Calculated properties

MnFeCo6 (P4/mmm, No. 123), -1.2% biaxial strain in the (100) plane; PBEsol; volume: 10.1 Å³/atom